First-principles data

crystal; symmetry; system; method; substitution energy E_sub [eV]
hexagonal HfZrSbAs; P63mc; Ti on the Zr site (TiZr), 1 out of 8; PET-MAD-S 1.6 (machine-learned potential); 0.7